Simulation summary

According to N12-SX, GeLi2PbS3Se (Cmc2_1) (Cm chemical order, 39% hetero-pairs) (remark: doubtful: it includes the strain energy of another functional's geometry) has an energy relative to the Cm order with 50% unlike pairs of 2.009 meV/atom.